{"formula": "SnSb2I2", "sg": "P-3m1", "case": "hydrogen at an interstitial site", "xc": "a hydrogen-like model (on r2SCAN+rVV10's band mass)", "remark": "a hydrogen-like estimate", "energy of the defect's acceptor level (E_VBM = 0) [eV]": 0.02, "deepest defect energy level (above the VBM or below the CBM, whichever is closer) [eV]": 0.02}
{"formula": "cadmium zinc beryllium sulfide CdZn2Be2S5", "sg": "C2", "case": "phosphorus substitutional on sulfur", "xc": "r2SCAN+rVV10, against HSE06's band edges", "energy of the defect's acceptor level (E_VBM = 0) [eV]": 1.32, "deepest defect energy level (above the VBM or below the CBM, whichever is closer) [eV]": 1.32, "photon energy at the acceptor emission maximum [eV]": 2.27, "classical energy barrier to non-radiative capture at the defect [eV]": 3.51}
{"formula": "wurtzite CdTe", "sg": "P6_3mc", "case": "antimony substitutional on tellurium", "xc": "r2SCAN+rVV10, against HSE06's band edges", "energy of the defect's acceptor level (E_VBM = 0) [eV]": 0.50, "deepest defect energy level (above the VBM or below the CBM, whichever is closer) [eV]": 0.50}
{"formula": "CuZnAl2Si3BN8", "sg": "P-4", "case": "iron substitutional on aluminum", "xc": "r2SCAN, against HSE06's band edges", "energy of the defect's acceptor level (E_VBM = 0) [eV]": 2.27, "deepest defect energy level (above the VBM or below the CBM, whichever is closer) [eV]": 1.50}
{"formula": "GaAl3Sb2As2", "sg": "P-4m2", "case": "beryllium substitutional on aluminum", "xc": "a hydrogen-like model (on r2SCAN+rVV10's band mass)", "remark": "a hydrogen-like estimate", "energy of the defect's acceptor level (E_VBM = 0) [eV]": 0.04, "deepest defect energy level (above the VBM or below the CBM, whichever is closer) [eV]": 0.04}
{"formula": "Mg3B2N4", "sg": "I2_13", "case": "lithium substitutional on magnesium", "xc": "r2SCAN, against HSE06's band edges", "energy of the defect's acceptor level (E_VBM = 0) [eV]": 1.86, "deepest defect energy level (above the VBM or below the CBM, whichever is closer) [eV]": 1.86}
{"formula": "zinc beryllium sulfide ZnBeS2", "sg": "I-42d", "case": "lithium substitutional on beryllium", "xc": "r2SCAN+rVV10, against HSE06's band edges", "energy of the defect's acceptor level (E_VBM = 0) [eV]": 0.51, "deepest defect energy level (above the VBM or below the CBM, whichever is closer) [eV]": 0.51}
{"formula": "lithium cadmium tin telluride Li2Cd29Sn2Te32", "sg": "P-4m2", "case": "hydrogen at an interstitial site", "xc": "r2SCAN, against HSE06's band edges", "energy of the defect's acceptor level (E_VBM = 0) [eV]": 0.64, "deepest defect energy level (above the VBM or below the CBM, whichever is closer) [eV]": 0.41, "E_f(H_i⁺, E_F = E_VBM) [eV]": 1.03}